Computed values

amorphous InGaZnO4 (cooled at 270 K/ps), In atom (with a share of the trapped electrons; neighbours O at 2.17, 2.22, 2.28 and 2.42 Å; nearest metal Zn at 2.64 Å; 1.41 Å from the defect) at an O vacancy (charge 0; the missing O was bonded to 2 In and 2 Zn; nearest metals In at 1.4 Å, Zn at 2.0 Å, Zn at 2.0 Å, Zn at 3.3 Å and Ga at 3.3 Å) / r2SCAN meta-GGA (remark: such values missed their lab check, which had only other elements; a learned potential made the glass; the structure isn't a minimum in HSE06; includes a lasting rearrangement of the glass; the sign means little, as η is near 1) / quadrupole coupling C_Q of ¹¹⁵In: 165 MHz / field-gradient asymmetry η: 0.88